crystal, space group, method, colour parameter L*, redness (a*), CIELAB yellow-blue coordinate b*, C* (CIELAB color)
orthorhombic HfTi₂IrAu₂Al₃, Amm2, r2SCAN, 77, 2, 3, 3